Q: What does DFT-HSE06 give for As on Ga's site near the interface of Al2O3 on cation-terminated In0.5Ga0.5As(001) (9.3 Å into the In0.5Ga0.5As from interface 2, the lower cation-terminated (001) face of In0.5Ga0.5As against Al2O3, at a site bonded to 4 As) (remark: one site in one model; this method missed its lab check)?
A: The isotropic As-75 hyperfine coupling constant of the atom with the largest spin density, charge state +1 is 248.7 MHz.